Computed values

When monoclinic Bi2CuFe3Sb2Te4 (Pm) (1 + 1 superlattice) is calculated with r2SCAN (remark: not the ground state), the magnetic moment per atom is 0.74 μB/atom.